Simulation summary

compound; symmetry; case; method; remark; result; measured
Pd₅B; P2₁/c; Br interstitial (Brᵢ); r2SCAN meta-GGA; for that concentration alone, with the framework broken; binding energy of one added Br atom -2.68 eV; -
Li2CdSb; Fm-3m; (211) surface; r2SCAN+rVV10; -; work function 4.0 eV; -
AgCu₄Sc; F4̄3m; -; r2SCAN meta-GGA; -; net moment 0.0 μB per atom; -
Al₂BeSiN₄; Pc; -; HSE06 hybrid DFT; -; calculated least direct gap 6.54 eV; -
MgCdZn2Te4; I-4; -; r2SCAN meta-GGA; -; "density 5.14 g/cm³; energy above competing phases 10 meV/atom; cohesive energy 2.53 eV/atom"; -
Rh₃B(001); Pnma; -; r2SCAN meta-GGA; -; work function 5.1 eV; -
Nb10Ge6C; P-31m; (10-12) surface; r2SCAN meta-GGA; -; surface energy 2.1 J/m²; -
WGe63; P-43m; -; r2SCAN meta-GGA; -; "shear modulus 52 GPa; Young's modulus 126 GPa"; -
CuY₂Ge; Amm2; -; r2SCAN+rVV10, for its lowest face; -; "surface energy 1.03 J/m²; work function 2.90 eV"; -
PbZr₃C(010); Pnma; -; r2SCAN meta-GGA; -; surface energy 1.5 J/m²; -
In2SnBr6; R3; (21-31) surface; r2SCAN+rVV10; -; surface energy 0.2 J/m²; -
ordered KBr₀.₅Cl₀.₅(101̄4); R3̄m; -; r2SCAN+rVV10; -; surface energy 0.2 J/m²; -
BaTi₅O₁₁ (barium pentatitanate); P2₁/c; Cr at the Ti position (Cr_Ti); the study of a defect (r2SCAN, against HSE06's band edges); -; defect's formation energy in mid-gap, under the growth that favours it 0.36 eV; -
ThCr2Si2-type Co₂SrSi₂; -; -; DFT (PBEsol); -; volume 16 Å³ per atom; -
GaCr4S8; F-43m; (100) surface; r2SCAN meta-GGA; -; adsorption energy of H by r2SCAN -0.27 eV; -
SmLiS₂; R3̄m; -; G0W0 with the Bethe-Salpeter equation (from r2SCAN); -; energy of the lowest direct exciton by G0W0 and the Bethe-Salpeter equation 3.99 eV; -
Sc8CN3; R-3m; interstitial O; r2SCAN meta-GGA; -; "binding energy of one added O atom 6.86 eV; volume that one added O atom takes up -6.2 Å³; change of the cell's net moment with one O atom added 0.00 μB"; -
o'-P2O5; Pnma; -; HSE06 hybrid DFT; -; calculated band gap 7.4 eV; P2O5 (amorphous): optical gap = 8.6 eV (UV absorption edge)
HfYF₇; P2₁; -; r2SCAN meta-GGA; -; "density 4.81 g/cm³; energy above competing phases 14 meV/atom; cohesive energy 6.09 eV/atom"; -
Zr₃Sc₂C₄; C2/m; -; r2SCAN meta-GGA; -; "shear modulus 118 GPa; Young's modulus 284 GPa"; -
Zr4C2O; C2/m; -; r2SCAN+rVV10; -; "shear modulus 111 GPa; Young's modulus 275 GPa"; -
MnPb₂TeO₆; C2/m; -; r2SCAN+U; -; volume 13 Å³ per atom; -
ScTaOs2; Fm-3m; (211) surface; r2SCAN meta-GGA; -; work function 3.7 eV; -
Cu₂SrAs₂(001); I4/mmm; slab: large; RPBE; -; adsorption energy of O by RPBE 0.32 eV; -
Ni₁₂La₁₈O₄₁; Cm; Mg interstitial (Mgᵢ); r2SCAN meta-GGA; -; "binding energy of one added Mg atom 0.27 eV; voltage for one added Mg atom 0.14 V; volume that one added Mg atom takes up 29.9 Å³; change of the cell's net moment with one Mg atom added 0.00 μB"; -
IrPTe; Pbca; -; a fit to the RPA's screening (on r2SCAN's bands); -; inverse range of the screening 1.38 Å⁻¹; -
Hf₆ScN; C2/c; -; r2SCAN+rVV10; -; "elongation of the equilibrium shape 1.03; flatness of the equilibrium shape 1.031; share of the equilibrium shape on its main form of face 16 %; mean surface energy of the equilibrium shape 2.23 J/m²; formation energy of a 5 nm particle -0.186 eV per atom; sphericity of the equilibrium shape 0.96"; -
Ta₁₆Ni₇PbO₄₈; P1̄; -; r2SCAN+U; the magnetic order is undecided; "largest atomic moment 1.72 μB; magnetisation 0.03 T; lead of parallel spins over the best other order -3 meV per magnetic atom"; -
ordered Mg₀.₈Hg₀.₂S(112̄6); R3m; -; r2SCAN+rVV10; perhaps lowered by a distortion; surface energy 0.9 J/m²; -
chalcopyrite copper indium telluride(110); -; slab: large; RPBE; -; "adsorption energy of H by RPBE 0.66 eV; adsorption energy of S by RPBE 0.48 eV; adsorption energy of H less that of S by RPBE 0.18 eV"; -
ZnInPS; R3m; -; HSE06+D3; -; energy of formation -0.6 eV per atom; -
As₅Se₈(331); F4̄3m; -; r2SCAN+rVV10; -; surface energy 0.2 J/m²; -